Calculated properties

transition-state theory on rev-vdW-DF2//r2SCAN+rVV10 predicts that tricarbonyl(cycloheptatriene)molybdenum adsorbed on a full inhibitor layer of acetylacetone (enol) (bound by Hacac + OH* → C5H7O2* + H2O; 3.6 per nm²) on amorphous Al$_{2}$O$_{3}$ film surface with an areal OH density of 7.2/nm² (simulation cell cross-section 1.11 nm²) (remark: not checked against measurements; one patch of a glass that a learned potential made; the slab has a lower form; with estimated vibrations) has a log10[k$_{des}$,mol (s⁻¹)] at 150 °C of 12.1. transition-state theory on optB88-vdW//r2SCAN+rVV10 predicts that bis(tert-butylimido)bis(dimethylamido)molybdenum adsorbed on a full inhibitor layer of butylphosphonic acid (bound by BuPO3H2 → PC4H10O3* + ½ H2; 5.4 per nm²), less one molecule per cell, on clean W(110) (simulation cell cross-section 1.48 nm²) (remark: not checked against measurements; the reference layer relaxed to a lower form; with estimated vibrations) has a log10[k$_{des}$,mol (s⁻¹)] at 150 °C of 9.9, a log10[k$_{des}$,mol (s⁻¹)] at 250 °C of 11.8 and a log10[k$_{des}$,mol (s⁻¹)] at 350 °C of 13.1.